scheelite-type ZrGeO4 by r2SCAN's bands fitted to HSE06's (with spin-orbit coupling) -> E_g of the adopted band structure in HSE06 with spin-orbit interaction 5.77 eV
Cd3Te2S (space group No. 9), temperature: 600, bands: hse06, carriers: electrons, doping: 19 by r2SCAN's bands fitted to HSE06's (with spin-orbit coupling) -> E_g of the adopted band structure in HSE06 with spin-orbit interaction 1.30 eV
BiAl2Se4 (space group P4/nnc) by r2SCAN's bands fitted to HSE06's (with spin-orbit coupling) -> E_g of the adopted band structure in HSE06 with spin-orbit interaction 2.13 eV
LaGaSe2 (space group Pm) by r2SCAN's bands fitted to HSE06's (with spin-orbit coupling) -> E_g of the adopted band structure in HSE06 with spin-orbit interaction 0.92 eV
SnPtTe (space group No. 198) by r2SCAN's bands fitted to HSE06's (with spin-orbit coupling) -> E_g of the adopted band structure in HSE06 with spin-orbit interaction 0.28 eV
1T-SnSe2 by r2SCAN's bands fitted to HSE06's (with spin-orbit coupling) -> E_g of the adopted band structure in HSE06 with spin-orbit interaction 1.07 eV
HgLi2GeO4 (space group No. 121) by r2SCAN's bands fitted to HSE06's (with spin-orbit coupling) -> E_g of the adopted band structure in HSE06 with spin-orbit interaction 2.46 eV
SnSi2S6 (space group No. 15) by r2SCAN's bands fitted to HSE06's (with spin-orbit coupling) -> E_g of the adopted band structure in HSE06 with spin-orbit interaction 2.72 eV
WSeS (space group No. 164) by r2SCAN's bands fitted to HSE06's (with spin-orbit coupling) -> E_g of the adopted band structure in HSE06 with spin-orbit interaction 1.33 eV
chalcopyrite InLiTe2 by r2SCAN's bands fitted to HSE06's (with spin-orbit coupling) -> E_g of the adopted band structure in HSE06 with spin-orbit interaction 2.02 eV
CsLuZnTe3 (space group Cmcm) by r2SCAN's bands fitted to HSE06's (with spin-orbit coupling) -> E_g of the adopted band structure in HSE06 with spin-orbit interaction 1.81 eV
Ga4Sr3O9 (space group No. 2) by r2SCAN's bands fitted to HSE06's (with spin-orbit coupling) -> E_g of the adopted band structure in HSE06 with spin-orbit interaction 4.64 eV